With r2SCAN, we obtain for a (11-26) slab of hafnium zirconium oxide (Hf3ZrO) (R3) a surface energy of 1.9 J/m^2.

With r2SCAN, we obtain for Ag2SiTe2S (Cmc2_1) a D_calc of 5.45 g/cm^3, a ΔE vs. competing phases of 96 meV/atom and a cohesive energy of the solid of 3.16 eV atom⁻¹.

Calculations on Be7NiAl8Si8N24 (P1) with r2SCAN (remark: the magnetic order is undecided) yield a largest site-resolved magnetic moment of 1.45 Bohr magnetons, a magnetisation μ_0M of 0.05 T and an energy by which FM order is favored over the best competing order of 0.0 meV per magnetic atom.

With r2SCAN, we obtain for lanthanum holmium silicide (LaHo2Si4) (Immm) an incompressibility of 95 GPa.